Q: What does DFT-PBEsol give for Bi$_{2}$Te$_{2}$O$_{7}$ (space group C2/m, #12) (under uniaxial strain of +1% in the [100] direction)?
A: The atomic volume is 16.2 Å³ per atom.

Task: estimate the SevenNet-l3i5 (machine-learned potential) result for Rb$_{2}$KZrOF$_{5}$ (space group I4mm, #107).
Answer: atomic volume 20.3 Å³ per atom